Within HSE06, with r²SCAN's spin-orbit correction, Bi2LiCl7 [P-1] is found to have a computed band gap in the cell of 3.30 eV.
The (0001) surface of W3MoS8 [P-6m2] was studied in r²SCAN+rVV10, where its surface energy equals 0.20 J/m².
Within r²SCAN, the BiNaO2(010) surface [C2/c] is found to have an ionization potential of 4.42 eV.
cubic VSrO3 [Pm-3m] (u: 4.2, j: 0.48, bands: r2scan, kelvin: 600) was studied in r²SCAN+DMFT on the frontier bands at 600 K with U = 4.2 eV and J = 0.48 eV, paramagnetic, where its paramagnet's gap by DMFT on the frontier bands equals 0.0 eV and its paramagnet's lasting local moment along one axis by DMFT on the frontier bands equals 0.3 μB.